Calculations on the reaction TaF5* + H* → TaF4* + HF* on Al-terminated Al3Ta(110) precovered with 17.2 H per nm² (1.4 nm² cell) with optB88-vdW//rev-vdW-DF2 (remark: the same calculation in rev-vdW-DF2 missed its lab check on clean surfaces' barriers; the barrier may be too high, as the path starts above the reactants' lowest state; the surface itself rearranges; the layer rearranges into a higher form than its reference, and a lower one may exist; the search may have missed a lower arrangement of the layer; may include a further rebuilding of the surface; only an estimate, as no saddle converged; it binds differently on the clean surface) yield a coverage-induced shift of the transition-state energy from its clean-surface value, both relative to the gas phase of 3.06 eV.
With ωB97M-V/SMD//B3LYP-D4 with no outer waters, we obtain for aqueous [Bi(C4H5O6)(H2O)7]²⁺ (square antiprismatic, singlet, ligand bound by 1 carboxyl O, protonated at alcohol O ×2 and carboxyl O; ligand, in any protonation state: L-tartrate) a WBI of the Bi–O bond to the ligand's carboxyl group of 0.31, a lowest Bi–OH2 Wiberg bond index of 0.20 and a max. WBI(Bi–OH2) of 0.25.
With rev-vdW-DF2, we obtain for CH3OH adsorbed on the Ir (100) facet a shortest O–Ir bond length between adsorbate and surface of 2.22 Å, a maximum C–H bond distance in the adsorbate of 1.10 Å, a C–O bond length in the adsorbate of 1.45 Å and an O–H bond length in the adsorbate of 0.98 Å.
With r2SCAN+rVV10//rev-vdW-DF2, we obtain for Co(CH2CHCH2)(CO)3 adsorbed on the mixed cobalt/silicon-terminated (100) face of CoSi already covered with 2.6 CH2CHCH2 species per square nanometer (1.56 nm² cell) (remark: the same calculation in rev-vdW-DF2 missed its lab check on clean surfaces; the energy of spin polarization is rev-vdW-DF2's; an adsorbed state may be short-lived; the slab's lower magnetic state isn't used) a ΔE_ads relative to the clean surface (positive = weaker adsorption) of 0.41 eV.
Calculations on V on Mg's site in MgO [Fm-3m] (charge +1, 2 unpaired electrons, no free-carrier scattering, 1e20 defects/cm³) with PBEsol (partly with r2SCAN force constants) + T-matrix and Boltzmann transport (remark: the same calculation in r2SCAN missed its lab check on dopants that give free carriers; the defect's scattering is probably a little low; leaves out scattering by the defect's spin or reorientation; sensitive to a small gap between the defect's levels) yield a lattice thermal conductivity (T = 300 K, boundary mean free path Λ_b = 20 nm) of 18.2 W/mK, a lattice thermal conductivity (T = 300 K, boundary mean free path Λ_b = 100 nm) of 29.2 W/mK and a lattice thermal conductivity (T = 300 K, boundary mean free path Λ_b = 1000 nm) of 39.2 W/mK.
With r2SCAN, we obtain for AlSb (F-43m) with Zn on 3.12% of the Al sites (5.4×10²⁰ cm⁻³) (periodic array of neutral dopants, at the undoped r2SCAN+rVV10 lattice, no spin-orbit coupling) (remark: not checked against measurements) a distance of the Fermi level below the top of the valence band when as many holes are added to the undoped host's rigid bands of 0.174 eV and a g(E_F) of the undoped host in the rigid-band model at equal hole concentration of 4.7e+21 per eV per cm³.
With r2SCAN, we obtain for an O atom (bonded to 2 In and 1 Ga; 2.56 Å from the defect) at interstitial H (charge +1; as a hydroxyl; nearest metals Ga at 2.3 Å, In at 2.6 Å, Ga at 2.7 Å, In at 2.9 Å and In at 2.9 Å) in amorphous InGaO_x (In/Ga = 1/5) (remark: such values missed their lab check; a learned potential made the glass) a ¹⁷O C_Q of 5.52 MHz and an asymmetry parameter η of the electric field gradient tensor of 0.07.
With HISS, we obtain for a substitutional Se atom adjacent to a substitutional Pt atom in diamond cubic elemental silicon [Fd-3m, no. 227] (net spin 0 μB at charge +2 and 1 μB at charge +1) (remark: from an extrapolated curve; such barriers missed their lab check, and real ones can be far lower) an electron capture barrier E_b (classical, CCD, initial charge state q = +2) of 1.36 eV.
Calculations on a Ga-on-Si substitution adjacent to an As-on-Si substitution in alpha-quartz silicon(IV) oxide (charge +1, spin 1/2, about C1 symmetry, nucleus: Si with 4 O at 1.59 to 1.70 Å, 1.7 Å from the atom with the most spin) with HSE06 (remark: HSE06, which gave the structure, may spread the hole too far; the isotropic part lacks core polarization) yield an isotropic part of the ²⁹Si hyperfine tensor of 30.4 MHz and a ²⁹Si anisotropic hyperfine parameter b (with A∥ = a + 2b) of -0.67 MHz.
Calculations on an N atom (in N2, which has no bond to the surface; bonded to N; accepting an H bond from O; one of 2 alike) of reacted N2O (split into N2 (with no bond to the surface) and O (on Si)) on Si0.5Ge0.5(100) with Si–OH and Ge–H on every dimer, alternating sides along the dimer row (coverage 0.82 per nm²) with r2SCAN on r2SCAN+rVV10 geometries (remark: one random arrangement of the alloy; other products may be lower; less sure, as electrons probably drifted into a level that the hole pulls down; a charge-transfer final state, so the main line may lie higher) yield a N Bader charge (core-hole state, incl. hole charge) of -0.69 e and an adsorbate's uptake of Bader electrons in response to core ionisation (overstates the charge transfer) of 0.71.
Calculations on the reaction CH3CHCHC* → CH2CHCHC* + H* on Si-terminated hexagonal MoSi2(10-11) with harmonic transition-state theory on rev-vdW-DF2 (remark: this method missed its lab check on barriers) yield a log10 k_fwd (s⁻¹) at 200 °C of 0.4, a log10 k_fwd (s⁻¹) at 300 °C of 2.6, a log10 k_fwd (s⁻¹) at 400 °C of 4.1 and a log10 k_b (s⁻¹ per site, unit coverages) at 300 °C of 2.1.
Calculations on [Pd(C3H3O4)(H2O)3]⁺(aq) (square planar, singlet, ligand bound by 1 carboxyl O, protonated at carboxyl O; ligand, in any protonation state: malonate) with ωB97M-V/SMD//B3LYP-D4 with 12 explicit outer waters yield a net intrinsic atomic orbital charge of the outer-sphere water molecules of 0.47 e.
Calculations on a surface Si atom (bonded to 3 N, and to Cl of the adsorbate; 0.2 Å below the adsorbate-free surface's top heavy atom) beside reacted SiHCl3 (split into Cl2HSi (on N and Si) and Cl (on Si)) on bare β-Si3N4(0001) (coverage 0.67 per nm²) with PBEsol ΔSCF on r2SCAN+rVV10 geometries (remark: its lab check passed, but had no case like this; the surface is metastable, as it has a lower form; other products may be lower) yield a Si 2p3/2 core-level binding energy (CLBE, from the surface's pre-adsorption vacuum level, aligned to one measured peak) of 107.80 eV and a Si 2p3/2 binding energy shift relative to the substrate peak of 1.07 eV.
Calculations on Rh interstitial in a-Ta2O5 (charge +1, Fermi level at mid-gap, mean over cells' lowest sites) with DD-PBE0 on r2SCAN geometries (remark: not checked against measurements; a learned potential made the glass) yield a solution energy with a gas-phase Rh atom as reference of -3.53 eV.
With PBEsol, we obtain for interstitial F at the coincidence interface of Al3Sc(111) with N-terminated WC-type TaN(0001) (one solute atom per 0.87 nm², matched at 1:4 surface cells, rotated by 0°, TaN strained by -1.6% and -1.6%) (remark: the same calculation in r2SCAN missed its lab check; an idealized interface, with no sites tried inside the TaN; the fracture surfaces are metastable; the conductor would break within itself first) a solute-induced change in the work of separation per solute atom in the Rice-Wang model, solute on the Al3Sc side after fracture (negative = embrittling) of -1.50 eV.
Calculations on the oxidation of the Si–Si bond in the silicon cluster model SiH2(SiH3)-SiH3 by HO2⁻ in aqueous solution (no further explicit waters, etchant at 1 mol/L, an alternative to the lowest path found, multistep oxidation) with ωB97M-V/SMD//B3LYP-D4 (remark: this method missed its lab check; rough, as a constrained structure stands in for a saddle; with so few waters the barrier may be far off) yield a Gibbs free energy of activation ΔG‡ at 25 °C for the greatest climb from the reactants or any previously reached minimum of 32.3 kJ mol⁻¹.
Calculations on an Y-on-Al substitution adjacent to a F-on-O substitution in alpha-aluminum(III) oxide (charge 0, spin 1/2, about C1 symmetry, nucleus: Al with 6 O at 1.85 to 1.98 Å, 5.41 Å from the atom with the most spin) with HSE06 (remark: this charge is never the stable one; the isotropic part lacks core polarization) yield a ²⁷Al Fermi contact coupling A_iso of 22.9 MHz and a ²⁷Al dipolar hyperfine coupling b (A_∥ = a_iso + 2b) of 1.17 MHz.
With B2GP-PLYP-D3(BJ)//ωB97X-D3(BJ), we obtain for the gas-phase dissociative ionization e⁻ + GaH2(hmds) → GaH(hmds)⁺ + H + 2 e⁻ (hmds: bis(trimethylsilyl)amido) (remark: not checked against measurements) a thermodynamic energy threshold E_thr at 0 K of 9.13 eV.
Calculations on an O atom (bonded to 3 In and 1 Ga; 2.75 Å from the defect) at interstitial H (charge -1; as a hydroxyl; nearest metals Ga at 2.3 Å, In at 2.7 Å, Zn at 2.7 Å, In at 2.9 Å and In at 3.0 Å) in amorphous InGaZnO_x (In/Ga/Zn molar ratio 2/1/3) with HSE06 on r2SCAN geometries (remark: such values missed their lab check; a learned potential made the glass; the structure isn't a minimum in HSE06; it may ionize in a larger cell; metals trap two of the electrons, and in HSE06 such forms are almost never as stable as charge +1) yield a ¹⁷O C_Q of 1.74 MHz.
Calculations on O interstitial near the o-HfO2(100)/a-SiO2 interface (0.1 Å into the orthorhombic HfO2 from interface 1, bonded to 4 Hf at charge +1, bonded to 3 Hf at charge -2) with TASK (remark: one site in one model; shallow levels aren't counted; the defect moves or rebonds away from this site; its depth differs with its charge) yield a preferred charge state with E_F at the top of the valence band of orthorhombic HfO2 of 1 e and an equilibrium defect charge state for E_F at the orthorhombic HfO2 CBM of -2 e.
With ωB97M-V/SMD//B3LYP-D4, we obtain for the aqueous cleavage of the Si-Ge bond of Si(GeH3)(OH)2-GeH3 (a cluster model of SiGe) by water (4 further explicit waters, in pure water, associative path) (remark: this method missed its lab check; ωB97M-V's barriers for Ge and SiGe are far above those from measured etch rates) an electronic part (gas phase) of the Gibbs activation barrier at 25 °C of 58.7 kJ mol⁻¹, an implicit-solvent correction to the activation free energy at 25 °C of -37.6 kJ mol⁻¹, a zero-point correction to the Gibbs free energy barrier at 25 °C of -2.8 kJ mol⁻¹, a thermal enthalpy contribution to the Gibbs free energy of activation at 25 °C of -2.7 kJ mol⁻¹ and a −TΔ‡S (25 °C) of 53.8 kJ mol⁻¹.
With binary-encounter-Bethe (BEB) theory on G0W0 levels//ωB97X-D3(BJ), we obtain for gaseous SiCl3(hmds) (name: (bis(trimethylsilyl)amino)trichlorosilane) (remark: not checked against measurements) an energy of the electron-impact ionisation cross-section maximum of 69 eV.
With PBEsol, we obtain for SrHfO3 (perovskite, 8 f.u. cell, 1 In in place of Hf, 1 F in place of O) (lowest arrangement found, stress-free, space group P1) (remark: not checked against measurements) a theoretical bandgap of 4.0 eV.
With transition-state theory with Eckart tunneling on ωB97M-V//ωB97X-D3(BJ), we obtain for the vapor-phase protolysis Si(CH3)2(N(CH3)2)(OCH3) + CH3OH → Si(CH3)(N(CH3)2)(OCH3)2 + CH4 (remark: this method missed its lab check on rates) a common logarithm of the limiting high-pressure reaction probability per collision at 100 °C of -29.6, a common logarithm of the limiting high-pressure reaction probability per collision at 200 °C of -24.8, a common logarithm of the limiting high-pressure reaction probability per collision at 300 °C of -21.6 and a common logarithm of the limiting high-pressure reaction probability per collision at 400 °C of -19.3.